Calculations on CH₂C(O)CHC(CH)O(ads) → CH₂C(O)CHCO(ads) + CH(ads) on Pt(111) with RPBE//rev-vdW-DF2 (remark: not checked against measurements) yield a reaction energy for separately adsorbed reactants and products of -0.70 eV.
With HSE06-D3(BJ)//r2SCAN+rVV10, we obtain for the etch step H(g) → H (on its neighbour Si), with the surface's Ge-Si parted (the first reaction of H• near the Ge-Si back bond of (*Si)2GeH2; once the site has reacted with 1 H2) on Si₀.₅Ge₀.₅(100)-2×1 capped with one H per dimer atom (near the site: one Si atom starts bonded to Si at 2.36, Ge at 2.38, Ge at 2.39, Ge at 2.40 Å, 1.22 nm² cell) (remark: not checked against measurements; one random arrangement of the alloy) a reaction energy from the separated reactants to the product of -0.92 eV.